Computed values

H(ads) on Al3Ti(110) (Al termination, Cl precoverage 11.4 nm⁻²), supercell area of 1.4 nm² | r²SCAN+rVV10//rev-vdW-DF2 (remark: the same calculation in rev-vdW-DF2 missed its lab check on clean surfaces; the surface itself rearranges; the layer rearranges into a lower form than its reference; an adsorbed state may be short-lived; the layer has a lower arrangement that the search missed; may include a further rebuilding of the surface) | ΔEf (vs. H2(g)) -0.37 eV | change in adsorption energy relative to the clean surface (positive = weaker binding) -0.18 eV
C substituting for O near the a-SiO2/a-InGaZnO4 interface, z = 2.2 Å into amorphous InGaZnO4, with z = 0 at interface 2 | HSE06 (remark: one site in one model; shallow levels aren't counted; includes a wider rearrangement of the stack) | thermodynamically stable charge state for all Fermi levels in the gap of amorphous InGaZnO4 6 e
HfB2 in P6/mmm, (10-10) surface, AlB2-type structure, 16.3 Å slab, relaxed in the 1×1 cell, cut between atomic planes 0.91 Å apart, with Hf outermost on one side and B on the other, on the side cut with Hf outermost, for the outermost Hf atom | r²SCAN (remark: r2SCAN probably overstates the clean faces' magnetism) | outward displacement from the ideal bulk position -0.07 Å | magnitude of the lateral shift from the unrelaxed bulk position 0.00 Å | Bader charge 1.31 e | closest Hf-B contact 2.45 Å
ceria (CeO2) in Fm-3m, Sc replacing Ce, μ_tot(q = +1) = 2 μB, μ_tot(q = 0) = 1 μB | r²SCAN + one-dimensional multiphonon theory with HSE06 coupling (remark: the same atoms are lower as another defect; the carrier changes its orbital on the way; from an extrapolated curve; such values missed their lab check badly, and real capture can be far faster) | direct multiphonon hole capture cross-section at 300 K, charge state 0 2e-16 cm²
Pd in place of one Sc atom 4.8 Å below the Sc-terminated ScSi(010) surface, axes c < a < b | rev-vdW-DF2 | vertical position of Pd above the clean surface's outermost atoms -4.63 Å | off-centre displacement of the palladium atom 0.20 Å | shortest Pd–Si distance 2.50 Å | Bader net atomic charge Q(Pd) -0.55 e | largest host-lattice atomic displacement u_max 0.08 Å
initially clean ZrN(100) after adsorption of 7.2 Cl atoms per nm², 0.84 nm² supercell | rev-vdW-DF2//r²SCAN+rVV10 | electronic work function 5.93 eV | Δφ vs. the unmodified surface 3.21 eV
Si(NH2)3-N(SiH3)2 + HCl reaction in water (Si–N bond breaking, silicon nitride cluster model), direct reaction with 1 M pre-associated etchant without forming an adduct, 3 extra explicit solvent waters | LC-ωPBE-D3(BJ)/SMD//B3LYP-D4 (remark: this method missed its lab check; the change with temperature is unreliable; another of the molecules may react from a side branch more easily; ωB97M-V's Si-N barriers are far below those from measured etch rates) | per-bond log10 TST rate (rate in s⁻¹) for 1 M preassociated etchant at T = 80 °C 0.3
oxygen interstitial close to the amorphous Al2O3/amorphous SiO2 interface, in Al2O3 (amorphous), d = 2.6 Å from interface 1, bonded neighbours 1 Al + 1 Si and 1 Al + 1 Si in charge states +1 and -2, respectively | TASK (remark: one site in one model; the glass itself may hold the carrier; includes a wider rearrangement of the stack; the defect moves or rebonds away from this site; not converged with the cell's size; an unsure charge correction; its depth differs with its charge; the same calculation in HSE06 missed its lab check) | (-1/-2) charge transition level above the VBM of amorphous Al2O3 0.11 eV
bixbyite-phase In2O3(111) after hydroxylation, with 3.4 OH/nm² in bridging positions, surface O atom (bonded to 3 In, and to In of the adsorbate; 0.4 Å below the adsorbate-free surface's top heavy atom) beside the adsorbed product of the step O-InMe2* + H2O2 → O-InMe(OMe)* + H2O (earlier: InMe3 binds at O-H and loses Me as CH4), adsorption density 0.56 nm⁻² | r²SCAN on r²SCAN+rVV10 geometries (remark: the product may have lower forms) | initial-state Bader charge of O (no core hole) -1.28 e | atoms-in-molecules (AIM) charge on O with the core vacancy present and its charge counted -0.81 e
Mn at the Σ9 (221)[1-10] symmetric tilt grain boundary in fcc Rh, on Rh sites, solute coverage 1.15 atoms/nm² | PBEsol + Landauer transport (remark: the same calculation in r2SCAN missed its lab check on pure metals' clean boundaries; what a magnetic solute adds depends strongly on the functional; may not be converged) | spin-up areal resistance 0.835 fΩ m² | specific resistance of the spin-down channel 0.916 fΩ m²
N_O defect near the Al2O3-on-GaN(0001) interface, depth 1.1 Å in the amorphous Al2O3 from interface 1 (Ga-polar (0001) GaN/a-Al2O3), site with 2 Al and 1 Ga neighbours | HSE06 (remark: one site in one model; one charge is only metastable; the glass itself may hold the carrier; includes a wider rearrangement of the stack; not converged with the cell's size; its depth differs with its charge; this method missed its lab check; includes rebonding) | ET,vert(+3→+2) − EV(GaN) 2.30 eV | structural relaxation energy after vertical charging, q = +3 to q = +2 2.36 eV | ΔQ (+3/+2) 12.4 amu^½ Å
HfSiO4 in I41/amd, vacancy of O next to interstitial H, charge -1 | r²SCAN (remark: such values missed their lab check, which had only other elements; the frozen core may make Hf's shifts 10 to 20% too large) | initial-state shift in Hf 4f core-electron binding energy (ΔCEBE) from its perfect-crystal value, for a single atom 1.8 Å from the defect center -0.61 eV | initial-state shift in Hf 4f core-electron binding energy (ΔCEBE) from its perfect-crystal value, for a single atom 2.1 Å from the defect center -0.53 eV
additional N atom in a-Ti37Al27C36, in one cell, at the highest saddle of the easiest endless path, with nearby atoms Al 1.81, Al 1.85, Al 1.93, Ti 2.41 Å away, without zero-point energy | RPBE on rescaled r²SCAN geometries (remark: not checked against measurements; a most stable site has a host atom moved to another place, and a lower one may have been missed; for H in metallic glasses such barriers are mostly above the measured ones; a learned potential made the glass) | activation energy for diffusion 1.47 eV
zinc-blende AlSb, Ca replacing Al | DD-RSH-CAM (remark: this method missed its lab check) | q_min (lowest stable charge state) -1 e
CCCH2CH2C(O)O(a) → CCCH2CHC(O)O(a) + H(a) on the Ir(100) facet | harmonic transition-state theory on optB88-vdW//rev-vdW-DF2 (remark: the same calculation in rev-vdW-DF2 missed its lab check on barriers) | log10 k_fwd (s⁻¹) at 200 °C 2.4 | log10 k_fwd (s⁻¹) at 300 °C 4.1 | log10 k_fwd (s⁻¹) at 400 °C 5.4 | log₁₀(k_−1/s⁻¹), reverse step, per site with θ = 1 for each reacting adsorbate, T = 300 °C 4.6
initially bare α-Al2O3(0001), then modified (O replaced by 2 F: 10.2 per nm²), recoil ejection of AlF from the surface, kick along the outward normal to the group AlF as a whole with ligands that it shared with its neighbours, which has 1 Al-O, 3 Al-F and 1 F-Al bonds to the surface and whose Al lies 2.74 Å below the highest atom, 1.37 nm² cell at 0 K, one trajectory after a recoil of 19.17 eV | r²SCAN molecular dynamics | ΔE_pot at 72.32 fs 9.05 eV | ΔE_pot at 113.93 fs 11.70 eV | ΔE_pot at 163.69 fs 13.36 eV | ΔE_pot at 218.76 fs 12.85 eV | ΔE_pot at 293.63 fs 11.86 eV
β-Si3N4(0001) with 6.0 NH2 and 6.0 NH per nm², band of the antisymmetric C-H stretch of CH2 bonded to C and N (mixed with the C-H stretch of CH3 bonded to N; 2 modes per cell) at the reacting site after the step N-Hf(NH2)(NEtMe)2* + NH3 → N-Hf(NH2)2(NEtMe)* + HNEtMe (earlier: Hf(NEtMe)4 binds at N-H and loses NEtMe as HNEtMe, then NH3 replaces the grafted group's NEtMe with NH2, releasing HNEtMe), 1.5 nm² cell | r²SCAN+rVV10 (remark: the product may have lower forms) | avg. bond length (stretching bonds) 1.106 Å | bond-projected interatomic force constant in Cartesian coordinates 25.9 eV/Å² | assigned motion's contribution to the vibrational band 62 %
oxygen interstitial close to the amorphous HfO2/amorphous InGaZnO4 interface, interface 2, depth 5.5 Å into a-HfO2, CN(Hf) = 2 and CN(O) = 1 for charge +2, CN(Hf) = 3 for charge -2 | r²SCAN (remark: one site in one model; the glass itself may hold the carrier; the defect moves or rebonds away from this site; the same calculation in HSE06 missed its lab check) | (+2/0) charge transition level above the VBM of amorphous InGaZnO4 0.37 eV
TiN(111), with a full layer of NH in the places of the next N, Si atom (in C4H12NSi; bonded to 2 H and N, and to N of the surface) of the adsorbed product of the step N-H* + SiH2(NEt2)2 → N-SiH2(NEt2)* + HNEt2, coverage 1.08 per nm² | RPBE ΔSCF on r²SCAN+rVV10 geometries (remark: its lab check passed, but had no case like this; an idealized termination; the product may have lower forms; the hole is probably overscreened in this small cell) | BE(Si 2p3/2) relative to the Fermi edge with single-line experimental calibration 101.13 eV
α-cristobalite SiO2(101) surface with 4.9 single silanol groups per nm², band of the skeletal bend at C bonded to three C and O (mixed with the skeletal bend at Hf bonded to two Cl and three O; rock of CH3 bonded to C; one mode per cell) at the reacting site after the step O-HfCl3* + tBuOH → O-HfCl2(OtBu)* + HCl (earlier: HfCl4 binds at O-H and loses Cl as HCl), 1.6 nm² surface cell | rev-vdW-DF2 (remark: not checked against measurements; the product may have lower forms) | out-of-plane IR intensity per cell 0.9 km/mol
β-ZrF4(100) + 1 ZrF4 unit, ligand transfer F* + TiCl4 → Cl* + TiFCl3, which hands Cl to the added Zr atom (originally bonded to 6 F; already with 2 Cl in place of as many F), 1.54 nm² supercell | r²SCAN+rVV10 | change in zero-point energy on adsorption, before reaction 0.03 eV
unsupported 6-cation-layer (001) slab cleaved from ferroelectric o-Hf0.5Zr0.5O2 (Pca21), polar axis ∥ c, Hf–Zr alternating planes, 1×2 cell, 2(OH⁻ on +P face + H⁺ on −P face), 2 Nd on Hf and 1 V_O per 53 Å² cell, dopants at the −P surface, in its outermost cation layer | LDA on r²SCAN+rVV10 geometries (remark: not checked against measurements) | Nd dopant solution energy vs. hexagonal Nd2O3 taken in and monoclinic HfO2 expelled -0.593 eV per Nd
Mg interstitial in a-SnO2, for q = +2, averaged over cells with only the lowest-energy site of each counted | r²SCAN (remark: this method missed its lab check; a learned potential made the glass) | first-neighbour distance of the Mg atom 1.95 Å
adsorbed CHOH on Me-amd-precovered (2.4 nm⁻²) Ru(10-15), 1.69 nm² cell, Me-amd: N,N'-dimethylacetamidinate | rev-vdW-DF2 (remark: this method missed its lab check on clean surfaces) | formation energy taking CH4(g), H2O(g) and H2(g) as reference states 0.97 eV